Simulation summary

Q: What does rev-vdW-DF2 give for CH2C(C)CCHCHC(C)CCHO adsorbed on Ru(0001)?
A: The Bader net charge Q<sub>ads</sub> is -1.98 e, the ΔΦ upon adsorption (1 adsorbate per 1.59 nm²) is -0.55 eV and the ω<sub>max</sub> of the adsorbate (harmonic) is 3114 cm-1.

Task: estimate the r2SCAN+rVV10 result for (allyl)(cyclopentadienyl)palladium adsorbed on α-cristobalite SiO2(101) with 4.9 single silanols per nm² (coverage 0.61 per nm², intact).
Answer: sum of the net atomic Bader charges over the adsorbate 0.08 e and change in vacuum level on adsorption -0.47 eV